{"formula": "YFBr2", "sg": "P63/mmc, hexagonal", "xc": "HSE06+D3", "computed bandgap energy [eV]": 5.11}
{"formula": "HfRuFeGa", "sg": "F-43m, cubic", "xc": "PBEsol", "bulk modulus B0 [GPa]": 202}
{"formula": "BaIn4Ge2", "sg": "P42/mnm, tetragonal", "case": "Sn_Ge defect, 1 in 8", "xc": "HSE06", "DOS within ~0.4 eV of EF [states/eV per atom]": 0.418}
{"formula": "Sr2Ru3O8(1 1 0) surface", "sg": "C2/m, monoclinic", "case": "5.4 Å film", "xc": "MACE-MPA-0 (machine-learned potential)", "surface energy γ [J/m²]": 0.83}
{"formula": "Ca2Mg5Y", "sg": "I4/mmm", "xc": "PBEsol", "DOS within ~0.2 eV of EF [states/eV per atom]": 0.738, "G_VRH [GPa]": 17.49, "Hill-averaged Young's modulus [GPa]": 44.50, "elastic modulus C11 [GPa]": 69.06, "elastic modulus C12 [GPa]": 0.04, "elastic modulus C13 [GPa]": 28.53}
{"formula": "NpCo2", "sg": "Fd-3m, cubic", "xc": "PBEsol", "remark": "doubtful", "DOS within ~0.4 eV of EF [states/eV per atom]": 2.040}
{"formula": "SrCaMnSe3", "sg": "Cmcm", "case": "Fe substituting for Mn, 1 in 6", "xc": "r2SCAN", "remark": "not the ground state", "ΔE_sub [eV]": 1.30}
{"formula": "Sc2S2Te(0 1 0) surface", "sg": "Immm, orthorhombic", "case": "7.6 Å film", "xc": "HISS", "computed minimum direct energy gap [eV]": 2.478}
{"formula": "CaZnO2", "sg": "P3121, trigonal", "case": "Ag_Zn defect, 1 in 9", "xc": "evGW0@r2SCAN", "computed gap between the highest occupied and lowest unoccupied levels [eV]": 1.839}
{"formula": "Cu3GaAl2Se6", "sg": "C2, monoclinic", "case": "P_Se defect (site 4 of 6), 1 in 12", "xc": "PET-OMAD-S (machine-learned potential)", "ΔE_sub [eV]": 0.73}
{"formula": "Ca2LaAu2", "sg": "P4/mbm", "xc": "HISS", "remark": "doubtful", "DOS within ~0.2 eV of EF [states/eV per atom]": 0.461}
{"formula": "Hf6IrPt", "sg": "Pm-3, cubic", "xc": "PET-MAD-S 1.6 (machine-learned potential)", "atomic volume [Å3/atom]": 19.3}
{"formula": "BaRh2In", "sg": "P63/mmc, hexagonal", "xc": "HISS", "DOS within ~0.2 eV of EF [states/eV per atom]": 0.595}
{"formula": "Mo2Ni(1 0 1) surface", "sg": "I4/mcm, tetragonal", "case": "7.4 Å film", "xc": "MACE-MPA-0 (machine-learned potential)", "surface energy γ [J/m²]": 2.50}
{"formula": "Rb2CuF5", "sg": "P4/mmm", "xc": "r2SCAN+D4", "computed largest spacing between adjacent energy levels near the Fermi level [eV]": 4.416, "computed gap between the highest occupied and lowest unoccupied levels [eV]": 1.355}
{"formula": "La5YC3Se3", "sg": "Cm", "xc": "vdW-DF3-opt1", "atomic volume [Å3/atom]": 23.4}
{"formula": "Cs2PdH4(1 0 0) surface", "sg": "P42/mnm, tetragonal", "case": "12.2 Å film", "xc": "r2SCAN", "computed bandgap energy [eV]": 3.06}
{"formula": "TaRuRhGa", "sg": "I-4m2", "xc": "r2SCAN+SOC", "formation enthalpy [eV per atom]": -0.63}
{"formula": "SrBi2O4", "sg": "C2/m, monoclinic", "case": "Br_O defect (site 3 of 4), 1 in 16", "xc": "rVV10", "ΔE_sub [eV]": 2.15}
{"formula": "Cu2ZnSiS2Te2", "sg": "Fmm2, orthorhombic", "case": "Bi_Te defect, 1 in 8", "xc": "r2SCAN", "unit-cell edge length a [Å]": 7.735, "b-axis lattice constant [Å]": 8.091, "c-axis lattice parameter [Å]": 11.30, "avg. dopant–NN distance (4 neighbors) [Å]": 2.616, "volume change per atom [%]": 0.356}
{"formula": "La2Pt2Ge3", "sg": "P21/m", "case": "K substituting for La (9-fold site), 1 in 8", "xc": "r2SCAN", "unit-cell edge length a [Å]": 4.451, "b-axis lattice constant [Å]": 7.137, "c-axis lattice parameter [Å]": 9.611, "avg. dopant–NN distance (9 neighbors) [Å]": 3.318, "volume change per atom [%]": 0.666}
{"formula": "Al2SSe2(0 1 0) surface", "sg": "Imm2, orthorhombic", "case": "11.3 Å film", "xc": "r2SCAN", "VBM depth below vacuum [eV]": 6.56}
{"formula": "Pt3Sn4(0 0 1) surface", "sg": "C2/m, monoclinic", "case": "5.4 Å film", "xc": "r2SCAN", "remark": "doubtful", "DOS within ~0.2 eV of EF [states/eV per atom]": 0.615}
{"formula": "Hf5Ru4In(1 1 0) surface", "sg": "P4/mmm, tetragonal", "case": "4.5 Å film", "xc": "HSE06", "remark": "doubtful", "DOS within ~0.2 eV of EF [states/eV per atom]": 0.624}